DFT results

crystal; system; method; result
gaseous AsF4; name: arsenic tetrafluoride; ωB97M-V//ωB97X-D3(BJ); "F 2p share of the orbital emptied by vertical ionization 47 %; As 4s share of the orbital emptied by vertical ionization 31 %; As 4p share of the orbital emptied by vertical ionization 18 %; root-mean-square radius of the orbital emptied by vertical ionization 1.6 Å"
gaseous BiF5; name: bismuth pentafluoride; ωB97M-V//ωB97X-D3(BJ); "F 2p share of the orbital emptied by vertical ionization 96 %; root-mean-square radius of the orbital emptied by vertical ionization 2.1 Å"